First-principles data

intermetallic HfAu₂Ga (No. 123); r²SCAN-L; near-Fermi-level density of states (DOS, window half-width ≈ 0.2 eV): 0.677 states/eV per atom; avg. Fermi velocity vF: 5.073 10⁵ m/s
Bi2Te3-type In₂Te₃ (No. 166), -2.4% uniaxial deformation along [0001]; r²SCAN-L; near-Fermi-level density of states (DOS, window half-width ≈ 0.2 eV): 0.236 states/eV per atom
intermetallic Co₄NbV₃ (No. 139); r²SCAN+rVV10; near-Fermi-level density of states (DOS, window half-width ≈ 0.2 eV): 1.088 states/eV per atom
TiWCN (No. 109); HSE; near-Fermi-level density of states (DOS, window half-width ≈ 0.2 eV): 0.403 states/eV per atom
intermetallic Nb₂TiMo (No. 225); rSCAN; near-Fermi-level density of states (DOS, window half-width ≈ 0.2 eV): 1.471 states/eV per atom; avg. Fermi velocity vF: 4.452 10⁵ m/s
ordered ZrS₀.₅Se₀.₅Te (No. 156), -0.8% uniaxial deformation along [11-20]; LAK; near-Fermi-level density of states (DOS, window half-width ≈ 0.2 eV): 0.453 states/eV per atom
MgHfAu2Si2 (P-6m2); GGA-PBEsol; near-Fermi-level density of states (DOS, window half-width ≈ 0.2 eV): 0.271 states/eV per atom; G_Hill: 69.36 GPa; isotropic Young's modulus in the Voigt–Reuss–Hill (VRH) scheme: 176.2 GPa; single-crystal elastic constant C11: 256.7 GPa; single-crystal elastic constant C12: 120.8 GPa; single-crystal elastic constant C13: 67.82 GPa
intermetallic CuSn₄ (No. 68); r²SCAN; near-Fermi-level density of states (DOS, window half-width ≈ 0.2 eV): 0.400 states/eV per atom
intermetallic Ti₂Ag (No. 139), -1.5% strain along [001], no Poisson relaxation; r²SCAN; near-Fermi-level density of states (DOS, window half-width ≈ 0.2 eV): 0.539 states/eV per atom; avg. Fermi velocity vF: 3.903 10⁵ m/s; elastic strain energy: 1.629 meV per atom; uniaxial tensile stress (negative in compression): -2.326 GPa
intermetallic Mg₂CdPt₃Zn₂ (No. 71); rev-vdW-DF2; near-Fermi-level density of states (DOS, window half-width ≈ 0.2 eV): 0.267 states/eV per atom
intermetallic WMoNiAl (No. 216); GGA-PBEsol; near-Fermi-level density of states (DOS, window half-width ≈ 0.2 eV): 0.832 states/eV per atom; avg. Fermi velocity vF: 3.105 10⁵ m/s
hafnium oxide (Hf₂O) (No. 164), at the lattice parameters of Ti₂O; vdW-DF2; near-Fermi-level density of states (DOS, window half-width ≈ 0.2 eV): 0.200 states/eV per atom; avg. Fermi velocity vF: 6.873 10⁵ m/s
calcium lutetium aluminum oxide (CaLu₂AlO) (No. 123); HSE; near-Fermi-level density of states (DOS, window half-width ≈ 0.2 eV): 0.404 states/eV per atom; G_Hill: 55.85 GPa; isotropic Young's modulus in the Voigt–Reuss–Hill (VRH) scheme: 134.4 GPa; single-crystal elastic constant C11: 152.7 GPa; single-crystal elastic constant C12: 58.71 GPa; single-crystal elastic constant C13: 32.10 GPa
iridium nickel gallium boride (IrNi₂GaB) (No. 123); GGA-PBEsol; near-Fermi-level density of states (DOS, window half-width ≈ 0.2 eV): 0.531 states/eV per atom; G_Hill: 53.19 GPa; isotropic Young's modulus in the Voigt–Reuss–Hill (VRH) scheme: 147.6 GPa; single-crystal elastic constant C11: 381.4 GPa; single-crystal elastic constant C12: 130.8 GPa; single-crystal elastic constant C13: 111.6 GPa
BaIrSnO6 (P312); GGA-PBEsol (remark: not the ground state); near-Fermi-level density of states (DOS, window half-width ≈ 0.2 eV): 0.432 states/eV per atom; spin polarisation near the Fermi level: 45.76 %; G_Hill: 33.83 GPa; isotropic Young's modulus in the Voigt–Reuss–Hill (VRH) scheme: 89.98 GPa; single-crystal elastic constant C11: 176.9 GPa; single-crystal elastic constant C12: 99.82 GPa
tungsten nitride (WN) (No. 194); MS-PBEl; near-Fermi-level density of states (DOS, window half-width ≈ 0.2 eV): 0.387 states/eV per atom; avg. Fermi velocity vF: 8.231 10⁵ m/s
platinum palladium selenide (PtPdSe₄) (No. 12), under biaxial strain of -0.75% in the (100) plane; HSE06+D3(BJ); near-Fermi-level density of states (DOS, window half-width ≈ 0.2 eV): 0.216 states/eV per atom; elastic strain energy: 1.358 meV per atom; average in-plane stress (tensile positive): -1.576 GPa
Bi4Se2S (R-3m); r²SCAN+rVV10; near-Fermi-level density of states (DOS, window half-width ≈ 0.2 eV): 0.091 states/eV per atom
ordered BePbP₁.₅Sb₀.₅ (No. 5), at the lattice parameters of Be₂Sn₂P₃Sb; LAK; near-Fermi-level density of states (DOS, window half-width ≈ 0.2 eV): 0.037 states/eV per atom
intermetallic NbNi (No. 123); r²SCAN+SOC; near-Fermi-level density of states (DOS, window half-width ≈ 0.2 eV): 0.907 states/eV per atom; avg. Fermi velocity vF: 4.407 10⁵ m/s
palladium aluminum selenide (PdAl₂Se₄) (No. 111); LAK; near-Fermi-level density of states (DOS, window half-width ≈ 0.2 eV): 0.676 states/eV per atom
intermetallic NiAuAg₂ (No. 160); OFR2; near-Fermi-level density of states (DOS, window half-width ≈ 0.2 eV): 0.648 states/eV per atom; avg. Fermi velocity vF: 4.898 10⁵ m/s; spin polarisation near the Fermi level: -39.77 %; maximum local spin moment: 0.370 μB
magnesium gold gallium germanide (Mg₃AuGa₃Ge₂) (No. 189); mBEEF; near-Fermi-level density of states (DOS, window half-width ≈ 0.2 eV): 0.277 states/eV per atom
Y₄C₂SbP (No. 187), at the lattice parameters of Sc₄C₂SbP; r²SCAN-L; near-Fermi-level density of states (DOS, window half-width ≈ 0.2 eV): 0.318 states/eV per atom